Calculated properties

PET-MAD-S 1.6 (machine-learned potential) run on BaCu₂Si (space group P6₃/mmc) (remark: without LO-TO splitting) finished: maximum zone-center phonon frequency (no LO-TO splitting) = 321 cm^-1
PET-OMat-S (machine-learned potential) run on YTiAg₄ (space group Cmmm) finished: formation enthalpy = -0.11 eV/atom
rev-vdW-DF2 run on LaLu₃Co₄Si₄ (space group I4mm) finished: D(E) averaged from about 0.4 eV below to about 0.4 eV above EF = 0.691 states/eV per atom
PBEsol run on Co₂Al₃Si (space group Pn-3m) finished: bulk modulus K = 140 GPa
r2SCAN+SOC run on V₈Pd (space group I4/mmm), under 3 GPa finished: computed bandgap = 0.00 eV
vdW-DF2 run on ordered K₀.₅Rb₀.₅HF₂ (space group I422) (remark: without LO-TO splitting) finished: maximum zone-center phonon frequency (no LO-TO splitting) = 1376 cm^-1
PBEsol run on VO (space group P4/nmm) (remark: without LO-TO splitting) finished: maximum zone-center phonon frequency (no LO-TO splitting) = 488 cm^-1
PET-MAD-S 1.6 (machine-learned potential) run on In₅N₂P₂As (space group R3m), +2.4% equibiaxial strain in (0001) finished: volume = 22.5 Å³ per atom
r2SCAN+D3(BJ)-ATM run on delafossite YCuO2 (space group R-3m) finished: formation enthalpy = -2.61 eV/atom
LDA run on ZrPtNi4 (space group F-43m) finished: computed bandgap = 0.00 eV
HSE06 run on Ta2CO (space group P3m1) finished: lowest optical phonon frequency at Γ (imaginary shown as negative) = 109.0 cm^-1
rev-vdW-DF2 run on Hf2GaN (space group R-3m) finished: formation enthalpy = -1.20 eV/atom
HSE12s run on Rb₂GeF₄Br₂ (space group I4/mmm) finished: volume = 25.4 Å³ per atom
PET-OMAD-S (machine-learned potential) run on AlB2N2P (space group I-4m2), -1.5% uniaxial strain along [001] finished: strain energy per atom = 2.035 meV atom⁻¹, stress along the uniaxial loading direction (positive for tension) = -4.654 GPa
r2SCAN run on BeZnTe₂ (space group P-4m2), uniaxial strain ε = +0.75% along [001] finished: mean transverse strain ε_trans = -0.240 %
r2SCAN run on LuZr₃ (space group P4/mmm) finished: computed bandgap = 0.00 eV
PBEsol run on Ca₂CuO₂I (space group R-3m) (remark: without LO-TO splitting) finished: maximum zone-center phonon frequency (no LO-TO splitting) = 639 cm^-1
PET-MAD-S 1.6 (machine-learned potential) run on ZnRhCuSi (space group F-43m) (remark: without LO-TO splitting) finished: maximum zone-center phonon frequency (no LO-TO splitting) = 256 cm^-1
MACE-MPA-0 (machine-learned potential) run on Hf2ZrNb6Mo3 (space group Cmmm) finished: formation enthalpy = -0.02 eV/atom
PET-OMAD-S (machine-learned potential) run on Li₂HgI₄ (space group P-42m) finished: bulk modulus K = 11 GPa
SevenNet-l3i5 (machine-learned potential) run on InGaSb (space group P6₃/mmc) (remark: doubtful: the cell and its end members may not have kept one structure) finished: energy relative to the composition-weighted average of In₂Sb and Ga₂Sb in their P63/mmc forms = 19.06 meV atom⁻¹
r2SCAN run on NaP3 (space group I4/mcm) finished: lowest optical phonon frequency at Γ (imaginary shown as negative) = 31.50 cm^-1
HSE06 run on KBr2Cl (space group R-3m) finished: formation enthalpy = -0.94 eV/atom
r2SCAN run on LaIr₂Ga₂ (space group I4/mmm) finished: lowest optical phonon frequency at Γ (imaginary shown as negative) = 92.68 cm^-1
PBEsol run on HfRuTe (space group F-43m) finished: lowest optical phonon frequency at Γ (imaginary shown as negative) = 161.1 cm^-1
PBEsol run on InGaAlBAs₄ (space group I-4) finished: bulk modulus K = 78 GPa
MACE-MPA-0 (machine-learned potential) run on CuHg2BSe4 (space group I-4) finished: lowest optical phonon frequency at Γ (imaginary shown as negative) = 30.93 cm^-1
HSEsol run on ordered In₀.₂Ga₀.₈Sb (space group I-4m2) finished: computed lowest direct band-gap energy E_dir = 0.477 eV
SevenNet-l3i5 (machine-learned potential) run on Rh2NiSb (space group I4/mmm) finished: lowest optical phonon frequency at Γ (imaginary shown as negative) = 109.4 cm^-1
HSE06 run on Y₃Sc₂InN₆ (space group Cmmm) finished: formation enthalpy = -1.55 eV/atom
PBEsol run on SnCdSeTe (space group P4mm) finished: D(E) averaged from about 0.2 eV below to about 0.2 eV above EF = 0.220 states/eV per atom, mean carrier speed at the Fermi energy = 6.090 10⁵ m/s
PBEsol run on ordered In₀.₄Al₀.₆As (space group R-3m) finished: volume = 19.9 Å³ per atom